DFT results

* 4H-SiC (P63mc), Rh on C's site, 4H polytype, quasi-cubic (k) C site, charge +1, no free-carrier scattering, 1e20 defects/cm³, averaged over directions: PBEsol (partly with r2SCAN force constants) + T-matrix and Boltzmann transport (remark: the same calculation in r2SCAN missed its lab check on dopants that give free carriers; from a small supercell, whose images affect the defect strongly) lattice thermal conductivity κ_L at 300 K in the mass-only approximation for defect scattering 159 W/mK